Simulation summary

[DFT-r2SCAN] Lu2CoAl4Ge2 [I4/mmm]: K_0 = 103 GPa
[DFT-r2SCAN] monoclinic BaAs2O6 [C2/c]: K_0 = 69 GPa